Computed values

Within r²SCAN, ZrO2 covered by crystalline Nb3Zn, with 4.5 interfacial O atoms per nm² (remark: a learned potential made the glass; this method failed its lab check) is found to have an effective workfunction Φ_eff of 3.757 eV.
c-BN(110) contacted by YPt2 was studied in r2SCAN with HSE06 band edges (remark: this method failed its lab check), where its Schottky barrier Φ_n equals 2.90 eV and its Schottky barrier Φ_p equals 2.89 eV.
Within r2SCAN with hybrid band edges, a Ti0.8Tb0.2O1.38N0.35/4H-SiC stack (remark: a learned potential made the glass; 4f levels left out) is found to have a VBO (4H-SiC relative to Ti0.8Tb0.2O1.38N0.35) of 1.135 eV.
Within r2SCAN+rVV10 with HSE06 band edges, SnS monolayer/NiAl(110) (remark: this method failed a lab check: a barrier's change between two contacts, against spectra) is found to have a Schottky barrier Φ_n of 0.932 eV and a Schottky barrier Φ_p of 1.205 eV.
Within r2SCAN+rVV10, a tetragonal CdSnP2(110)/tetragonal CuGaTe2(110) stack (remark: not checked against measurements) is found to have a VBO (CdSnP2 relative to CuGaTe2) of -0.71 eV and a CBO (CdSnP2 relative to CuGaTe2) of -0.49 eV.
an orthorhombic MgB4(101)/cubic AlSb(110) stack was studied in r2SCAN+rVV10 with HSE06 band edges, where its VBO (MgB4 relative to AlSb) equals 0.59 eV and its CBO (MgB4 relative to AlSb) equals -0.29 eV.
Within r²SCAN, AlN(0001) contacted by TiTe is found to have an interface energy of 1.30 J/m2.
Si(100) contacted by IrO2 was studied in r2SCAN with HSE06 band edges (remark: this method failed its lab check), where its Schottky barrier Φ_n equals 0.58 eV and its Schottky barrier Φ_p equals 0.53 eV.